First-principles data

## β-GaS [P63/mmc], +3.38% shear strain between [1-100] and [11-20]
rVV10 results
lowest zone-center optical phonon frequency (negative if imaginary): 22.53 cm-1

## Ge₃Pb₃C₂ [R3m]
HSE03 results
DOS within ~0.2 eV of EF: 0.204 states/eV per atom

## ordered Ta₀.₅Nb₀.₅N [Pmma]
SCAN results
atomic volume: 10.7 A^3/atom

## Hf2NbPt [Fm-3m]
MACE-MPA-0 (machine-learned potential) results
longitudinal acoustic velocity (polycrystalline average): 4.620 km s⁻¹
aggregate shear-wave velocity VS: 2.327 km s⁻¹
Debye temperature from elastic constants: 293.4 K

## BaMgGe [P4/nmm]
SG4 results
DOS within ~0.4 eV of EF: 0.191 states/eV per atom

## ordered YSc₀.₅In₀.₅N₂ [Cmmm], at 2 GPa
r2SCAN results
atomic volume: 13.3 A^3/atom

## MgZn4O5 [I-4m2]
PBEsol results
orientationally averaged effective hole mass (harmonic average): 0.634 m_0
G_Hill: 40.87 GPa
E_VRH: 111.7 GPa
single-crystal elastic constant C11: 215.1 GPa
single-crystal elastic constant C12: 79.70 GPa

## Mn₃Ga₂Al [Cmmm], +3% shear strain between [010] and [001]
HSE06 results
total magnetic moment per atom: 2.04 μ_B/atom

## hexagonal perovskite Ba₅Ta₄O₁₅
r2SCAN results
εs: 38.8
experiment: static permittivity 28 (ceramic, at 5.55 GHz)

## NbVNi₂ [Imma]
HSE06 results
atomic volume: 13.0 A^3/atom

## Ti6In2P [P-62m]
PBEsol results
formation energy per atom: -0.51 eV per atom

## Ga₂AlN₂P [P3m1], +2% biaxial strain in the (11-20) plane
PBEsol results
DOS within ~0.2 eV of EF: 0.110 states/eV per atom
ħω_p (directional average): 2.264 eV
direction-averaged ρλ: 51.08 10⁻¹⁶ Ω m²
E_strain: 9.706 meV atom⁻¹
mean in-plane stress σ∥ (positive = tensile): 5.373 GPa

## FrLiMgTeSe [C2221]
DSH results
calculated smallest valence-to-conduction band gap at the same k-point: 4.082 eV

## Hf2ZrS3Se3 [P3m1], at 1 GPa
LDA results
atomic volume: 21.5 A^3/atom

## Sn2CuIn [P4/mmm], on the lattice of Ag2CuIn
SCAN results
DOS within ~0.2 eV of EF: 0.349 states/eV per atom

## ordered Hf₀.₅Zr₀.₅N [P4/mmm]
HSE06 results
remark: doubtful: it includes the strain energy of another functional's geometry
energy difference ΔE with respect to the P63/mmc phase: 58.93 meV atom⁻¹

## Pb₂ZnSe₃ [Cc], on the lattice of Cd2ZnSe3
LDA results
calculated smallest valence-to-conduction band gap at the same k-point: 0.835 eV

## Ti₄GaSn [P-6m2], -3% biaxial strain in the (11-20) plane
HSE06 results
atomic volume: 16.3 A^3/atom

## LiIn₃ [I4/mmm]
PBEsol results
lowest zone-center optical phonon frequency (negative if imaginary): 68.08 cm-1

## aurous chloride [I4₁/amd]
PET-OMAD-S (machine-learned potential) results
atomic volume: 24.7 A^3/atom

## Pb₃Sn₂Se₄Te [R3m], +6.75% shear strain between [0001] and [1-100]
PET-MAD-S 1.6 (machine-learned potential) results
remark: without LO-TO splitting
highest phonon wavenumber at q = 0 (without LO–TO splitting): 171 cm-1

## CoSnO3 [R-3]
PBEsol results
remark: without LO-TO splitting
highest phonon wavenumber at q = 0 (without LO–TO splitting): 572 cm-1

## MgBe₃P₂N₆ [P1]
PBEsol results
atomic volume: 8.5 A^3/atom

## BaHfAs₂O₈ [C2/m]
SevenNet-0+D3(BJ) (machine-learned potential) results
G_Hill: 30.03 GPa
E_VRH: 74.31 GPa
Poisson's ratio from the Hill-averaged bulk and shear moduli: 0.237
longitudinal acoustic velocity (polycrystalline average): 4.119 km s⁻¹
aggregate shear-wave velocity VS: 2.417 km s⁻¹
Debye temperature from elastic constants: 316.7 K

## MgSc2O4 [Cmcm]
rigid-ion Morse (force field) results
remark: without LO-TO splitting
highest phonon wavenumber at q = 0 (without LO–TO splitting): 757 cm-1

## AgCuAl₆ [Fm-3m]
HSE06 results
remark: without LO-TO splitting
highest phonon wavenumber at q = 0 (without LO–TO splitting): 343 cm-1

## Ta2S5 [C2/c]
r2SCAN results
crystallographic density Dx: 5.668 g/cm^3
average distance from each atom to its closest neighbor: 2.300 angstrom
a-axis length: 15.17 angstrom
unit cell dimension b: 6.234 angstrom
c: 6.718 angstrom
lattice parameter β (conventional cell): 105.6 degrees

## Ta₅Cr [P4/mmm]
PBEsol results
remark: without LO-TO splitting
highest phonon wavenumber at q = 0 (without LO–TO splitting): 230 cm-1

## ordered CaCdSi₀.₂₅Ge₀.₇₅ [I4mm]
HISS+SOC results
atomic volume: 23.7 A^3/atom

## In₃Al₃Sb₂As₄ [P3m1], -3% biaxial strain in the (11-20) plane
r2SCAN results
calculated smallest valence-to-conduction band gap at the same k-point: 0.584 eV

## SrPtO3 [Imma]
r²SCAN0 results
calculated Eg: 2.31 eV

## Ti₂TaSn [Fm-3m]
LDA (VWN) results
DOS within ~0.2 eV of EF: 0.807 states/eV per atom
average Fermi velocity: 3.063 10⁵ m/s